Simulation summary

formula & space group & functional & electron effective mass [m_0] \\
\hline
La2CoGaO6 & R-3 & r²SCAN+U & 1.10 \\
LaPuCd$_{2}$Sb$_{2}$O$_{2}$ & P4mm & r2SCAN meta-GGA & 5.70 \\